Computed values

compound; space group; system; theory; frequency of the lowest Γ-point optical mode (negative values denote imaginary frequencies) [cm-1]
C30H10F6N2O4S2; P21/c; at 4 GPa; r²SCAN+D3(BJ); 49.87
orthorhombic MoNi3; Pmmm; -; PBEsol; 115.0